formula; symmetry; theory; remark; ΔH_f [eV atom⁻¹]
YLuF6; P2/m; DFT-PBEsol; -; -4.1
Co2Pt3Si10; I4/mmm; DFT-PBE; doubtful: it includes the strain energy of another functional's geometry; -0.4